DFT results

At the PBEsol level, Ag<sub>3</sub>Cu<sub>3</sub>Sn<sub>2</sub> in P-6m2, No. 187 shows a volume of 16.1 Å³/atom. According to PBE, spinel LiTi2O4 in Fd-3m (+4.5% biaxial strain in the (001) plane) has a density of 3.528 g/cm³, a mean distance to the nearest neighbour of 2.004 Å, a shortest distance from O to its first shell of neighbours of 1.993 Å, a longest distance from O to its first shell of neighbours of 2.074 Å and a strain normal to the (001) plane of -4.388 %.